{"formula": "β-Ga2O3", "sg": "C2/m", "case": "Ca on Ga's site next to F on O's site, charge +1, spin 1/2, on the O site with 3 Ga at a mean 1.91 Å and the Ga site with 6 O at a mean 2.00 Å, about C1 symmetry, nucleus: F with 2 Ga at 1.90 to 2.18 Å and 1 Ca at 2.24 Å, part of the defect, 3.58 Å from the atom with the most spin", "xc": "hybrid DFT (HSE06)", "remark": "in a test radical the isotropic part was over 25% off the all-electron value", "a_iso(¹⁹F) [MHz]": -0.43, "axial component b of the fluorine-19 hyperfine interaction (A∥ = a_iso + 2b) [MHz]": 1.26}
{"formula": "hexagonal La2O3", "sg": "#164", "case": "F–vacancy defect pair (F_O–v_O), charge -3, spin 1, on the O site with 6 La at a mean 2.73 Å and the O site with 4 La at a mean 2.39 Å, about C1 symmetry, nucleus: F with 6 La at 2.64 to 2.95 Å and 1 O at 2.98 Å, part of the defect, 2.91 Å from the atom with the most spin", "xc": "PBEsol on HSE06 geometries", "remark": "the ground state is unsure; in a test radical the isotropic part was over 25% off the all-electron value", "a_iso(¹⁹F) [MHz]": 22.7, "axial component b of the fluorine-19 hyperfine interaction (A∥ = a_iso + 2b) [MHz]": 3.05}
{"formula": "HfZrO4", "sg": "Pc", "case": "Al on Zr's site next to F on O's site, polar orthorhombic phase, Hf and Zr in alternate (001) planes, charge -1, spin 1/2, on the O site with 1 Hf and 2 Zr at a mean 2.11 Å, about C1 symmetry, nucleus: F with 1 Al at 1.93 Å, 1 Hf at 2.42 Å and 1 Zr at 2.47 Å, part of the defect, 2.47 Å from the atom with the most spin", "xc": "DD-PBE0 on HSE06 geometries", "a_iso(¹⁹F) [MHz]": 152, "axial component b of the fluorine-19 hyperfine interaction (A∥ = a_iso + 2b) [MHz]": 22.0, "local spin population from Voronoi analysis [electrons]": 0.052}
{"formula": "baddeleyite (ZrO2)", "case": "F–F defect pair (F_O–F_O), charge +1, spin 1/2, on the O site with 3 Zr at a mean 2.09 Å and the O site with 3 Zr at a mean 2.09 Å, about C1 symmetry, nucleus: F with 3 Zr at 2.20 to 2.29 Å and 1 O at 2.49 Å, part of the defect, 2.21 Å from the atom with the most spin", "xc": "r2SCAN on HSE06 geometries", "remark": "in a test radical the isotropic part was over 25% off the all-electron value", "a_iso(¹⁹F) [MHz]": 4.37, "axial component b of the fluorine-19 hyperfine interaction (A∥ = a_iso + 2b) [MHz]": 7.55}